Calculated properties

[rVV10] TiSnPtS6 (P3m1, no. 156): lowest zone-center optical phonon frequency (negative if imaginary) = 22.21 cm⁻¹
[r2SCAN meta-GGA] Cd3PClI2 (Pm, no. 6): lowest zone-center optical phonon frequency (negative if imaginary) = 23.26 cm⁻¹
[optB88-vdW] SnSeS4 (P2/m, no. 10), under an applied pressure of 4 GPa: lowest zone-center optical phonon frequency (negative if imaginary) = 78.13 cm⁻¹
[r2SCAN meta-GGA] SrCa2NP (P4/mmm): lowest zone-center optical phonon frequency (negative if imaginary) = -63.97 cm⁻¹
[DFT-LDA] Bi2STeSe (P2/m): lowest zone-center optical phonon frequency (negative if imaginary) = 42.88 cm⁻¹
[DFT (PBEsol)] ordered AlP0.625Sb0.375 (Pm, no. 6), +0.75% equibiaxial strain in (010): lowest zone-center optical phonon frequency (negative if imaginary) = 35.77 cm⁻¹
[SevenNet-0+D3(BJ) (machine-learned potential)] BeCuGaS3 (Cm, no. 8): lowest zone-center optical phonon frequency (negative if imaginary) = 85.15 cm⁻¹
[r2SCAN meta-GGA] Pb2HfSnO6 (Imm2), on the lattice of Pb2HfTiO6: lowest zone-center optical phonon frequency (negative if imaginary) = -53.21 cm⁻¹, mean electronic dielectric constant ε∞ = 5.315, n_avg (long-wavelength limit, mean over directions) = 2.305
[PET-OMat-S (machine-learned potential)] ZrSi2CGe2 (Imm2, no. 44), -1.5% equibiaxial strain in (100): lowest zone-center optical phonon frequency (negative if imaginary) = 49.12 cm⁻¹
[Stillinger-Weber (force field)] ordered Hg0.4Cd0.6S (R3m, no. 160): lowest zone-center optical phonon frequency (negative if imaginary) = 39.01 cm⁻¹
[r2SCAN+D3(BJ)] Cs3TaO2S2 (Imm2): lowest zone-center optical phonon frequency (negative if imaginary) = -72.18 cm⁻¹, mean electronic dielectric constant ε∞ = 2.991, n_avg (long-wavelength limit, mean over directions) = 1.729
[rev-vdW-DF2] Ba2IrZnN (P4/mmm), +1% uniaxial strain along [110]: lowest zone-center optical phonon frequency (negative if imaginary) = 17.71 cm⁻¹
[r2SCAN meta-GGA] Ga2GeSe (I-42d, no. 122), under an applied pressure of 2 GPa: lowest zone-center optical phonon frequency (negative if imaginary) = 67.20 cm⁻¹
[HSE06 hybrid DFT] YFe2GeSi (I4mm, no. 107), (001) plane strained biaxially by +1.5%, remaining dimensions unchanged (remark: doubtful): lowest zone-center optical phonon frequency (negative if imaginary) = 137.9 cm⁻¹
[PET-OMat-S (machine-learned potential)] Hf2CdN (Cmcm, no. 63): lowest zone-center optical phonon frequency (negative if imaginary) = 60.03 cm⁻¹
[DFT (PBEsol)] Al3BN2As2 (P3m1, no. 156), fixed Al3BN2P2 cell: lowest zone-center optical phonon frequency (negative if imaginary) = 42.81 cm⁻¹
[PET-OMat-S+D3(BJ) (machine-learned potential)] SbNS2Cl6 (Immm), at 2 GPa: lowest zone-center optical phonon frequency (negative if imaginary) = -52.24 cm⁻¹
[r2SCAN+D4] ordered In0.2Ga0.8As (I-4m2, no. 119): lowest zone-center optical phonon frequency (negative if imaginary) = 51.36 cm⁻¹
[HSE06 hybrid DFT] Ta5W (P-3m1, no. 164), under an applied pressure of 4 GPa: lowest zone-center optical phonon frequency (negative if imaginary) = 109.5 cm⁻¹
[HSE06 hybrid DFT] Cd3ZnS3Te (Pm, no. 6), -1% equibiaxial strain in (010): lowest zone-center optical phonon frequency (negative if imaginary) = 43.12 cm⁻¹
[PET-OMat-S+D3(BJ) (machine-learned potential)] cubic indium nitride, (001) plane strained biaxially by +1.6%, remaining dimensions unchanged: lowest zone-center optical phonon frequency (negative if imaginary) = 423.6 cm⁻¹
[DFT (PBEsol)] KVBr6 (C2/m, no. 12): lowest zone-center optical phonon frequency (negative if imaginary) = 19.74 cm⁻¹
[r2SCAN+D3(BJ)] InGaSeTe (P3m1, no. 156), -1.5% equibiaxial strain in (0001): lowest zone-center optical phonon frequency (negative if imaginary) = 15.98 cm⁻¹
[LDA+SOC] WCo (Pmma, no. 51), +1.5% equibiaxial strain in (001): lowest zone-center optical phonon frequency (negative if imaginary) = 70.96 cm⁻¹
[HSE06 hybrid DFT] ordered Mg0.75Hg0.25S (Cmmm, no. 65), +3.6% [100]/[010] shear strain: lowest zone-center optical phonon frequency (negative if imaginary) = 61.75 cm⁻¹
[DFT (PBEsol)] MgSiO3 post-perovskite (Cmcm), +2.25% shear strain between [010] and [100]: lowest zone-center optical phonon frequency (negative if imaginary) = 203.3 cm⁻¹
[r2SCAN meta-GGA] Pb3CdSnS5 (R3m, no. 160): lowest zone-center optical phonon frequency (negative if imaginary) = 25.85 cm⁻¹
[DFT (PBEsol)] potassium hexafluoroarsenate (R-3, no. 148), -3% uniaxial deformation along [0001]: lowest zone-center optical phonon frequency (negative if imaginary) = 21.66 cm⁻¹, mean electronic dielectric constant ε∞ = 2.009, n_avg (long-wavelength limit, mean over directions) = 1.417, signed birefringence (nε − nω) = 0.020
[DFT (PBEsol)] nickel disilicide (Pnnm, no. 58), fixed PtSi2 cell: lowest zone-center optical phonon frequency (negative if imaginary) = 81.08 cm⁻¹
[DFT (PBEsol)] Ti2CSi MAX phase, +1.5% equibiaxial strain in (0001): lowest zone-center optical phonon frequency (negative if imaginary) = 120.8 cm⁻¹
[DFT (PBEsol)] TaZr2SiC4 (P3m1, no. 156), under an applied pressure of 4.5 GPa: lowest zone-center optical phonon frequency (negative if imaginary) = 68.29 cm⁻¹
[PET-MAD-S 1.6 (machine-learned potential)] InAl5P4Sb2 (P3m1, no. 156): lowest zone-center optical phonon frequency (negative if imaginary) = 31.49 cm⁻¹